Computed values

Hf(NH2)Cl2(a) → HfCl2(a) + NH2(a), HfN(100), Hf/N termination
functional: rev-vdW-DF2
Hf-N distance in the transition state (breaking bond): 3.15 Å
magnitude of the transition state's imaginary frequency (rigid slab): 201 cm-1
net Bader charge on the adsorbate in the transition state: -0.87 e
zero-point correction to the forward barrier: -0.02 eV

*WOI4 → *WOI3 + *I on t-WSi2(112) (tetragonal phase, Si-terminated)
functional: r²SCAN+rVV10//rev-vdW-DF2
remark: this method puts whole depositions too far uphill; the surface itself rearranges
reaction energy (each species adsorbed separately): -1.13 eV

C dangling bond (backed by three Si) near the interface of nitrided SiO2 on 4H-SiC(11-20), 0.7 Å into the 4H-SiC from interface 2, total charge 0, reaction: C• + H2 → C-H + H
functional: HSE06
remark: one path at one site in one model; this method missed its lab check
forward barrier: 0.56 eV
reverse barrier: 0.51 eV
reaction energy (final less initial state): 0.05 eV

atomic C on O-precovered Mo(110) (10.7 O/nm²), periodic surface cell of 1.12 square nanometres
functional: rev-vdW-DF2
remark: the layer has a lower arrangement that the search missed
shortest bond from adsorbate C to surface Mo: 1.98 Å

amorphous In-Ga oxide (In:Ga = 3:1), Ga atom (bonded to 4 O at 1.83 to 1.91 Å) (the higher in coupling of 2 such), defect-free, quenched sample 3
functional: r2SCAN
remark: such values missed their lab check; a learned potential made the glass; the sign means little, as η is near 1
quadrupole coupling C_Q of ⁷¹Ga: 10.8 MHz
field-gradient asymmetry η: 0.95

aqueous HCl + Ti(OH)3(OHf(OH)3) reaction that gives HfCl(OH)3 + Ti(OH)4, 1 M undissociated species in pure water, implicit solvent only
functional: LC-ωPBE-D3(BJ)/SMD//B3LYP-D4
remark: checked against only a few measurements
Gibbs energy of reaction at 25 °C: -26.2 kJ/mol

added Mo atom in a-HfAl2O5, charge: 0, configurational average over supercells
functional: r2SCAN
remark: a learned potential made the glass; a saddle is unconfirmed
Bader charge of Mo (at the transition state of migration): 0.42 e
net spin moment (at the transition state of migration): 1 μB
distance from Mo to its nearest atom (at the transition state of migration): 2.04 Å
strain energy of the glass (at the transition state of migration): 4.02 eV

bare amorphous InGaZnO4 substrate, C atom (bonded to H, 2 C and Mg; one of 2 alike) of intact adsorbed MgCp2, areal coverage of 0.86 per square nanometer
functional: r²SCAN+rVV10
remark: one small patch, and a learned potential made the glass; partly dissociated, with a bond stretched by over 18%; at best metastable, as a reacted form is lower
bond length C-H: 1.09 Å
shortest bond length C-C: 1.41 Å
longest bond length C-C: 1.42 Å
bond length C-Mg: 2.40 Å
height above the adsorbate-free surface's top heavy atom: 1.1 Å

OH⁻-induced Si–N bond breaking in water at the Si(NH2)-NH vertex of a Si4(NH)6 cage that represents silicon nitride and carries H at its remaining vertices, 3 extra explicit H2O, [etchant] = 1 M, associative pathway
functional: ωB97M-V/SMD//B3LYP-D4
remark: this method missed its lab check; the change with temperature is unreliable; ωB97M-V's Si-N barriers are far below those from measured etch rates
Gibbs energy barrier at 80 °C (largest rise from the reactants or any minimum reached first): 62.6 kJ/mol
log10 of the Eyring rate per bond in s⁻¹ (80 °C, 1 mol/L of etchant): 3.6

4H-carborundum, Au_C center, 4H, hex. C site, net charge +3, 1E+20 defects/cc, excl. free-carrier scattering, orientation avg.
functional: PBEsol (partly with r²SCAN force constants) + T-matrix and Boltzmann transport
remark: the same calculation in r2SCAN missed its lab check on dopants that give free carriers; the defect's scattering is probably a little low; from a small supercell, whose images affect the defect strongly
lattice thermal conductivity at 300 K (with only the defect's force-constant change): 192 W/(m K)

In-Zn-O in the amorphous phase (In:Zn at. ratio 5:1), In atom (bonded to 6 O; 2.92 Å from the defect) at interstitial H (charge +1; as a hydroxyl; nearest metals Zn at 2.2 Å, In at 2.5 Å, In at 2.5 Å, Zn at 2.7 Å and In at 2.8 Å)
functional: r2SCAN
remark: such values missed their lab check, which had only other elements; a learned potential made the glass
quadrupole coupling C_Q of ¹¹⁵In: 114 MHz
field-gradient asymmetry η: 0.60

CoSi (space group P213), Nb on Si's site
functional: r²SCAN + defect scattering theory
remark: not checked against measurements; only the initial slope, as a whole at.% may add far less; may not be converged with the cell's size
residual resistivity in the dilute limit: 90.8 μΩ cm per at.%

bixbyite diindium trioxide (space group Ia-3), H_i-Vac_O complex, spin state with total moment 1 μB for defect charge +2 and 0 μB for defect charge +1, metastable form of the defect at charge +2
functional: DD-r²SCAN
remark: one charge is never the lowest (negative U); the pair isn't bound at some charges; one vibration describes it poorly; such values missed their lab check
effective phonon energy (charge +2, along the +2/+1 configuration coordinate): 98 meV
effective phonon energy (charge +1, along the +2/+1 configuration coordinate): 55 meV

a-InGaZnO (In:Ga:Zn = 1:3:2), Ga atom (bonded to 4 O; 3.27 Å from the defect) at interstitial H (charge +1; as a hydroxyl; nearest metals Ga at 2.5 Å, In at 2.6 Å, Zn at 2.7 Å, Ga at 2.9 Å and Ga at 3.3 Å)
functional: r2SCAN
remark: not checked against measurements; a learned potential made the glass; without the cell's charged background, about 0.2 eV higher per unit of positive charge; with the core hole its sign may differ
initial-state Ga 1s binding-energy shift (relative to its element's mean in the defect-free film): -0.20 eV
initial-state Ga 1s binding-energy shift (relative to the same atom without the defect): 0.05 eV

zinc-blende gallium monoarsenide (space group F-43m), S_As center, charge +1, atom: As with 4 Ga at 2.44 to 2.47 Å, 4.0 Å from the defect
functional: HSE06 ΔSCF on r²SCAN geometries
remark: such values missed their lab check; one k-point can split like atoms by about 0.3 eV
core-level As 3d binding-energy shift (relative to the perfect crystal): 0.28 eV

gaseous Ru(C6H6)2⁺, doublet, cation of: bis(benzene)ruthenium
functional: ωB97X-D3(BJ)
shortest Ru-C distance (center to ligand): 2.206 Å
longest Ru-C distance (center to ligand): 2.562 Å
C6H6-Ru-C6H6 angle: 174 degrees